| formula | symmetry | case | method | remark | result |
|---|---|---|---|---|---|
| MnMg0.25Al0.75Ge | P4/nmm, tetragonal | random-alloy phase | r²SCAN | - | mixing enthalpy 37.2 meV/atom; regular-solution interaction parameter 0.595 eV per shared site; net spin magnetic moment per atom 0.75 μB/atom; density 5.66 g cm⁻³; excess volume relative to Vegard's law -2.8 % |
| ZrZn0.5V1.5 | Fd-3m | random alloy | r²SCAN | - | mixing enthalpy -4.2 meV/atom; regular-solution interaction parameter -0.033 eV per shared site; net spin magnetic moment per atom 0.06 μB/atom; density 6.52 g cm⁻³; excess volume relative to Vegard's law -0.7 % |
| TiZrInN | P63/mmc | random alloy | r²SCAN | - | mixing enthalpy 33.7 meV/atom; regular-solution interaction parameter 0.269 eV per shared site; density 6.97 g cm⁻³; excess volume relative to Vegard's law 0.8 % |
| CuSc0.367Al0.633O2 | P63/mmc, hexagonal | random-alloy phase | r²SCAN | - | mixing enthalpy 43.1 meV/atom; regular-solution interaction parameter 0.742 eV per shared site; density 4.92 g cm⁻³; excess volume relative to Vegard's law 0.1 % |
| Sr1.5Ca0.5N | R-3m, rhombohedral | random-alloy phase | r2SCAN+rVV10 | - | mixing enthalpy 6.9 meV/atom; regular-solution interaction parameter 0.055 eV per shared site; density 3.28 g cm⁻³; excess volume relative to Vegard's law 0.4 % |
| As0.533Bi1.467Te3 | R-3m, rhombohedral | random-alloy phase | r2SCAN+rVV10 | - | mixing enthalpy 11.8 meV/atom; regular-solution interaction parameter 0.151 eV per shared site; density 7.20 g cm⁻³; excess volume relative to Vegard's law 1.3 % |
| Al3.75Ni0.25C3 | R-3m | random alloy | r²SCAN | - | mixing enthalpy 51.0 meV/atom; regular-solution interaction parameter 1.523 eV per shared site; net spin magnetic moment per atom 0.07 μB/atom; density 3.15 g cm⁻³; excess volume relative to Vegard's law 0.7 % |
| Y6W0.75Te0.25O12 | R-3, rhombohedral | random-alloy phase | r²SCAN | - | mixing enthalpy 0.0 meV/atom; regular-solution interaction parameter 0.003 eV per shared site; density 5.79 g cm⁻³; excess volume relative to Vegard's law 0.0 % |
| Ag0.75Cu0.25GaS2 | I-42d, tetragonal | random-alloy phase | r²SCAN | - | mixing enthalpy 10.6 meV/atom; regular-solution interaction parameter 0.226 eV per shared site; density 4.61 g cm⁻³; excess volume relative to Vegard's law -0.1 % |
| CaTi0.125V0.875O3 | Pnma, orthorhombic | random-alloy phase | r2SCAN+U | - | mixing enthalpy 0.0 meV/atom; regular-solution interaction parameter -0.001 eV per shared site; density 4.25 g cm⁻³; excess volume relative to Vegard's law 0.1 % |
| Ga0.375In0.625Se | P63/mmc, hexagonal | random-alloy phase | r2SCAN+rVV10 | - | mixing enthalpy 12.2 meV/atom; regular-solution interaction parameter 0.104 eV per shared site; density 5.30 g cm⁻³; excess volume relative to Vegard's law 0.2 % |
| LuTa0.25Nb0.75O4 | C2/c, monoclinic | random-alloy phase | r²SCAN | - | mixing enthalpy 0.2 meV/atom; regular-solution interaction parameter 0.008 eV per shared site; density 8.26 g cm⁻³; excess volume relative to Vegard's law 0.0 % |
| CuB0.125Ga0.875S2 | I-42d, tetragonal | random-alloy phase | r²SCAN | - | mixing enthalpy 13.1 meV/atom; regular-solution interaction parameter 0.478 eV per shared site; density 4.39 g cm⁻³; excess volume relative to Vegard's law 0.0 % |
| YMn0.25Ti0.75O3 | Pnma, orthorhombic | random-alloy phase | r2SCAN+U | - | mixing enthalpy -36.0 meV/atom; regular-solution interaction parameter -0.961 eV per shared site; net spin magnetic moment per atom 0.35 μB/atom; density 5.28 g cm⁻³; excess volume relative to Vegard's law 1.4 % |
| CaAuZn | Imma, orthorhombic | random-alloy phase | r²SCAN | - | mixing enthalpy -66.2 meV/atom; regular-solution interaction parameter -0.397 eV per shared site; density 7.83 g cm⁻³; excess volume relative to Vegard's law -0.6 % |
| Hf0.75Ti0.25 | P63/mmc, hexagonal | random-alloy phase | r²SCAN | - | mixing enthalpy 28.9 meV/atom; regular-solution interaction parameter 0.154 eV per shared site; density 11.46 g cm⁻³; excess volume relative to Vegard's law 0.6 % |
| Ni2Si0.625Ge0.375O4 | Fd-3m, cubic | random-alloy phase | r2SCAN+U | - | mixing enthalpy 1.9 meV/atom; regular-solution interaction parameter 0.058 eV per shared site; net spin magnetic moment per atom 0.00 μB/atom; density 5.60 g cm⁻³; excess volume relative to Vegard's law 0.0 % |
| Lu0.5Ti0.5B2 | P6/mmm, hexagonal | random-alloy phase | r²SCAN | - | mixing enthalpy 59.5 meV/atom; regular-solution interaction parameter 0.714 eV per shared site; density 7.53 g cm⁻³; excess volume relative to Vegard's law 0.2 % |
| In0.722Bi1.278Se3 | R-3m, rhombohedral | random-alloy phase | r2SCAN+rVV10 | - | mixing enthalpy 4.1 meV/atom; regular-solution interaction parameter 0.045 eV per shared site; density 6.99 g cm⁻³; excess volume relative to Vegard's law 0.5 % |
| Mg0.238Y0.762NiSb | F-43m, cubic | random-alloy phase | r²SCAN | - | mixing enthalpy 29.9 meV/atom; regular-solution interaction parameter 0.494 eV per shared site; density 6.81 g cm⁻³; excess volume relative to Vegard's law 1.0 % |
| La3Ta0.7Sb0.3O7 | Cmcm | random alloy | r²SCAN | - | mixing enthalpy -0.3 meV/atom; regular-solution interaction parameter -0.015 eV per shared site; density 6.96 g cm⁻³; excess volume relative to Vegard's law 0.0 % |
| Sb0.533Al3.467C3 | R-3m, rhombohedral | random-alloy phase | r²SCAN | The cell didn't keep the structure that is given, since its atoms moved up to 1.2 Å from their sites, so its values are those of a distorted form | mixing enthalpy 92.8 meV/atom; regular-solution interaction parameter 1.405 eV per shared site; density 3.65 g cm⁻³; excess volume relative to Vegard's law 1.8 % |
| Zn0.5Mn0.5Ni | Pm-3m, cubic | random-alloy phase | r²SCAN | - | mixing enthalpy 7.9 meV/atom; regular-solution interaction parameter 0.063 eV per shared site; net spin magnetic moment per atom 1.25 μB/atom; density 8.25 g cm⁻³; excess volume relative to Vegard's law -0.5 % |
| V0.75Ti0.25B2 | P6/mmm | random alloy | r²SCAN | - | mixing enthalpy 7.2 meV/atom; regular-solution interaction parameter 0.115 eV per shared site; density 5.01 g cm⁻³; excess volume relative to Vegard's law -0.1 % |
| Ag0.062Cd0.938S | P63mc, hexagonal | random-alloy phase | r2SCAN+rVV10 | - | mixing enthalpy 13.9 meV/atom; regular-solution interaction parameter 0.475 eV per shared site; net spin magnetic moment per atom 0.02 μB/atom; density 4.81 g cm⁻³; excess volume relative to Vegard's law 0.2 % |
| CaSn0.267Ge0.733 | Cmcm, orthorhombic | random-alloy phase | r²SCAN | - | mixing enthalpy 17.4 meV/atom; regular-solution interaction parameter 0.178 eV per shared site; density 3.97 g cm⁻³; excess volume relative to Vegard's law 0.4 % |
| Cr0.5Ti0.5Rh3 | Pm-3m, cubic | random-alloy phase | r²SCAN | - | mixing enthalpy 15.2 meV/atom; regular-solution interaction parameter 0.243 eV per shared site; net spin magnetic moment per atom 0.00 μB/atom; density 10.81 g cm⁻³; excess volume relative to Vegard's law 0.2 % |
| In0.246Al0.754P | F-43m | random alloy | r2SCAN+rVV10 | - | mixing enthalpy 8.2 meV/atom; regular-solution interaction parameter 0.088 eV per shared site; density 3.07 g cm⁻³; excess volume relative to Vegard's law -0.4 % |
| Nb3Te0.75Pt0.25 | Pm-3n, cubic | random-alloy phase | r²SCAN | - | mixing enthalpy 15.1 meV/atom; regular-solution interaction parameter 0.322 eV per shared site; density 9.73 g cm⁻³; excess volume relative to Vegard's law 0.1 % |
| Ir0.75Pb0.25O2 | P42/mnm, tetragonal | random-alloy phase | r²SCAN | - | mixing enthalpy 46.5 meV/atom; regular-solution interaction parameter 0.744 eV per shared site; net spin magnetic moment per atom 0.02 μB/atom; density 11.01 g cm⁻³; excess volume relative to Vegard's law 0.3 % |
| Zr0.25Hf0.75Se3 | P21/m, monoclinic | random-alloy phase | r2SCAN+rVV10 | - | mixing enthalpy 0.0 meV/atom; regular-solution interaction parameter 0.000 eV per shared site; density 6.88 g cm⁻³; excess volume relative to Vegard's law 0.1 % |
| Cu2CdSnTe0.4S3.6 | I-42m, tetragonal | random-alloy phase | r2SCAN+rVV10 | - | mixing enthalpy 13.4 meV/atom; regular-solution interaction parameter 0.297 eV per shared site; density 5.02 g cm⁻³; excess volume relative to Vegard's law -0.1 % |